Calculated properties

amorphous Si3N4 film surface with NH2 and NH site densities of 4.3 and 4.3 nm⁻², respectively, HCOOH adsorbed, 1.16 nm² surface unit cell by r2SCAN+rVV10 (remark: not checked against measurements; one patch of a glass that a learned potential made; the slab has a lower form) => molecular adsorption energy, E(surface + molecule) − E(surface) − E(molecule) -1.02 eV
OH-terminated amorphous SiO2 (4.1 OH nm⁻²), (cyclopentadienyl)trimethoxohafnium adsorbed, 1.45 nm² surface unit cell by optB88-vdW//r2SCAN+rVV10 (remark: not checked against measurements; one patch of a glass that a learned potential made; the slab has a lower form) => molecular adsorption energy, E(surface + molecule) − E(surface) − E(molecule) -1.67 eV
clean (0001) facet of Ru, tris(dimethylamino)silane adsorbed on a full inhibitor layer of (dimethylamino)trimethylsilane (bound by SiMe3(NMe2) → SiC5H14N* + ½ H2; 1.9 per nm²), less one molecule per cell,, 1.57 nm² surface unit cell by rev-vdW-DF2//r2SCAN+rVV10 (remark: not checked against measurements) => molecular adsorption energy, E(surface + molecule) − E(surface) − E(molecule) -1.29 eV
bare TiN(100), ZrCl4 adsorbed on a full inhibitor layer of butanethiol (bound by BuSH → C4H9S* + ½ H2; 5.6 per nm²), 1.78 nm² cell by rev-vdW-DF2//r2SCAN+rVV10 (remark: not checked against measurements; the reference layer relaxed to a lower form) => molecular adsorption energy, E(surface + molecule) − E(surface) − E(molecule) -0.29 eV